{"formula": "PtNi6Cu", "sg": "P4/mmm", "xc": "MACE-MPA-0 (machine-learned potential)", "V/N [Å^3/atom]": 11.7}
{"formula": "trigonal Rh5PtNi4", "sg": "P3m1", "case": "under uniaxial strain of -2.4% in the [0001] direction", "xc": "PBEsol", "V/N [Å^3/atom]": 12.6}
{"formula": "tetragonal Nb2Si3C5", "sg": "I-4m2", "case": "(001) in-plane biaxial strain of -1.2%", "xc": "PBEsol", "V/N [Å^3/atom]": 11.6}
{"formula": "monoclinic Pb2GeF8", "sg": "C2/m", "xc": "PBEsol", "V/N [Å^3/atom]": 15.5}
{"formula": "orthorhombic LiAlSe2", "sg": "Aem2", "xc": "HSE06", "V/N [Å^3/atom]": 23.3}
{"formula": "orthorhombic W4Ir2PtAg", "sg": "Pmm2", "case": "(001) in-plane biaxial strain of +0.5%", "xc": "PBEsol", "V/N [Å^3/atom]": 15.1}
{"formula": "monoclinic Zr4N3", "sg": "C2/m", "xc": "PBEsol", "V/N [Å^3/atom]": 13.5}
{"formula": "InGa5B2P8", "sg": "R3m", "xc": "PBEsol", "V/N [Å^3/atom]": 18.5}
{"formula": "orthorhombic Cu2ZnSiS2Se2", "sg": "Fmm2", "case": "at a pressure of 12 GPa", "xc": "HSE06", "V/N [Å^3/atom]": 17.5}
{"formula": "trigonal TiPt2S5Se", "sg": "P3m1", "case": "(0001) in-plane biaxial strain of +2%", "xc": "r²SCAN+D3(BJ)", "V/N [Å^3/atom]": 19.6}
{"formula": "Cs2NaMnClF5", "sg": "I4mm", "xc": "PET-OMat-S+D3(BJ) (machine-learned potential)", "V/N [Å^3/atom]": 19.8}
{"formula": "monoclinic In4NP2As", "sg": "Pm", "case": "(100) in-plane biaxial strain of -2%", "xc": "r²SCAN", "V/N [Å^3/atom]": 22.8}